DFT results

Compound	Case	Method	Remark	q at E_F = E_CBM (4H-SiC) [e]
O vacancy with added F near the interface of nitrided SiO2 on the polar faces of 4H-SiC	0.6 Å into nitrided a-SiO2 from interface 2 (C-face 4H-SiC(000-1)/SiO2)	TASK	one site in one model; shallow levels aren't counted; its depth differs with its charge	-1